Calculated properties

formula, space group, method, result
Rb3Pb2PaO6, P-3m1, r²SCAN, Pa 6d electron count per atom (filled states) 1.8; barycentre of the filled part of the Pa 6d band referenced to the valence band edge Ev -2.55 eV; Pa 5f electron count per atom (filled states) 1.5; barycentre of the filled part of the Pa 5f band referenced to the valence band edge Ev -1.58 eV; O 2p electron count per atom (filled states) 4.9; barycentre of the filled part of the O 2p band referenced to the valence band edge Ev -1.63 eV
TlBC4N4, I41/a, r²SCAN, C 2p electron count per atom (filled states) 2.5; barycentre of the filled part of the C 2p band referenced to the valence band edge Ev -2.92 eV; N 2p electron count per atom (filled states) 3.5; barycentre of the filled part of the N 2p band referenced to the valence band edge Ev -1.96 eV
Ba2Ga3Sn, Pmm2, r²SCAN, Sn 5s electron count per atom (filled states) 1.3; occupied Sn 5s band center relative to the Fermi level -7.58 eV; Sn 5p electron count per atom (filled states) 3.2; occupied Sn 5p band center relative to the Fermi level -2.31 eV
RbAgUS3, Cmcm, r2SCAN+rVV10, Rb 4p electron count per atom (filled states) 6.0; barycentre of the filled part of the Rb 4p band referenced to the valence band edge Ev -11.31 eV; Ag 4d electron count per atom (filled states) 9.7; barycentre of the filled part of the Ag 4d band referenced to the valence band edge Ev -4.68 eV; U 6d electron count per atom (filled states) 2.4; U 5f electron count per atom (filled states) 2.9